Simulation summary

Calculations on a freestanding 3.02 nm thick membrane with (0001) surface orientation, made of molybdenum phosphide (space group P-6m2) (19 atomic layers, both faces Mo-terminated, with 5.5 H atoms/nm² adsorbed in an ordered layer on the top face) with RPBE on rescaled r2SCAN geometries (remark: not checked against measurements) yield a surface binding energy per adsorbed H atom with respect to ½ H<sub>2</sub> (negative if favourable, not ZPE-corrected) of -0.66 eV.